crystal	space group	method	remark	result
VZr2Se6	#164	r2SCAN+rVV10	-	density of states within about 0.2 eV of the Fermi level 0.282 states/eV per atom; spin polarisation near the Fermi level 69.56 %; largest spin moment on one atom 1.497 μB
TiWO5	#38	r²SCAN	doubtful	density of states within about 0.2 eV of the Fermi level 0.054 states/eV per atom